First-principles data

Compound  Space group  Functional  Result
Pd8InGa2  C2/m  r2SCAN  absorption cross section per particle volume (C_abs/V) for a small sphere immersed in water, 400 to 700 nm 21 μm²/μm³; absorption cross section per particle volume (C_abs/V) for a small sphere immersed in water, 700 to 1350 nm 5.2 μm²/μm³
tetragonal Ir2VZn  P4/mmm, tetragonal  r2SCAN  ρλ along the worst axis 8.40 ×10⁻¹⁶ Ω m²; degree of spin polarization of the current -3 %